Computed values

Task: estimate the CCSD(T)//ωB97X-D3(BJ) result for the electron-impact fragmentation of PHF gas into the cation PH⁺ and the atomic anion F⁻ (remark: not checked against measurements).
Answer: 0 K thermochemical limit for the reaction 11.42 eV

Task: estimate the CCSD(T)//ωB97X-D3(BJ) result for the gas-phase dissociative ionization e⁻ + ZnEt(NCO) → ZnEt⁺ + NCO + 2 e⁻ (remark: not checked against measurements).
Answer: 0 K thermochemical limit for the reaction 11.68 eV